Computed values

DFT-LDA predicts that LaPdGe2Si [I4mm] (+2% biaxial strain in the (100) plane, other dimensions held) has a N(E) within ~0.2 eV of E<sub>F</sub> of 0.257 states/eV per atom and a mean in-plane stress (negative in compression) of 4.372 GPa.
HISS gives Ta<sub>5</sub>Ru [No. 65] a N(E) within ~0.2 eV of E<sub>F</sub> of 0.711 states/eV per atom.
DFT-LDA predicts that T′-lanthanum copper oxide (biaxial ε<sub>∥</sub> = -1.5%, (100) plane) has a N(E) within ~0.2 eV of E<sub>F</sub> of 0.220 states/eV per atom, an energy relative to the unstrained structure of 4.488 meV/atom and a mean in-plane stress (negative in compression) of -3.534 GPa.
HSE06 hybrid DFT predicts that ZrPt<sub>4</sub>Sn [No. 216] (lattice fixed to that of ZrNi<sub>4</sub>Sn) has a N(E) within ~0.2 eV of E<sub>F</sub> of 0.203 states/eV per atom.